DFT results

With HSE06 hybrid DFT, we obtain for a two-dimensional (2D) nanosheet of ScSbS3 (remark: doubtful) an E_vac − E_CBM of 5.0 eV.

Calculations on sodium selenide (Na2Se) (space group P6_3/mmc, #194) with HSE06 hybrid DFT yield a calculated band gap E_g of 2.0 eV.

Calculations on Li2Be2SiS (space group P4mm, #99) with DFT-LDA yield a calculated lowest direct bandgap of 0.945 eV.

Calculations on a two-dimensional (2D) nanosheet of MoSSe with HSE06@PBE (remark: doubtful) yield an E_vac − E_CBM of 3.9 eV.

With DFT (PBEsol), we obtain for indium gallium aluminum oxide (InGa2AlO6) (space group R3, #146) (+1.5% uniaxial deformation along [0001]) (remark: doubtful) a hole effective mass (harmonic mean over directions) of 1.425 m₀.

With DFT (PBEsol), we obtain for beryllium silicide (Be2Si) (space group Fm-3m, #225) ((001) biaxial strain, ε = +0.5%) a calculated density of 2.100 g cm⁻³, a mean nearest-neighbor separation of 2.279 Å, a minimum first-shell distance around Si of 2.279 Å, a distance from silicon to the furthest atom in its first coordination sphere of 2.279 Å and an out-of-plane strain normal to (001) of -0.638 %.

With PET-OMAD-S+D3(BJ) (machine-learned potential), we obtain for ZrTiN2Cl2 (space group Pmm2) a G_VRH of 37.28 GPa and an E_Hill of 90.59 GPa.

With LAK, we obtain for magnesium tantalum niobium oxide (MgTaNbO6) (space group P-42_1m, #113) (remark: doubtful: it includes the strain energy of another functional's geometry) a formation energy from the elements of -3.1 eV per atom.

Calculations on a sheet of GeSb2Te4 with PBE0@PBE yield an E_vac − E_VBM of 5.2 eV.

Calculations on Sn2GeSi3N8 (space group Pm, #6) (-2.4% uniaxial deformation along [001]) with DFT (PBE) yield a volume of 13 Å3/atom.

Calculations on calcium lead tin oxide (CaPbSn2O6) (space group Pmm2, #25) with r2SCAN meta-GGA (remark: doubtful) yield a hole effective mass (harmonic mean over directions) of 1.998 m₀.

Calculations on Ba2Hf2N3F3 (space group P-4m2, #115) with DFT (PBE) yield a formation energy from the elements of -2.3 eV per atom.

Calculations on ZrWSn2S4 (space group P-6m2) with rev-vdW-DF2 yield a volume of 22 Å3/atom.

With r2SCAN meta-GGA, we obtain for Li3In (space group Fm-3m) a volume of 18 Å3/atom.

With PET-OMat-S (machine-learned potential), we obtain for Zr3CN (space group R3c, #161) a softest optical mode frequency at q = 0 (negative if unstable) of 146.7 1/cm.

Calculations on tin titanium nitride (SnTiN2) (space group R-3m, #166) with PET-OMAD-S (machine-learned potential) yield a softest optical mode frequency at q = 0 (negative if unstable) of -137.9 1/cm.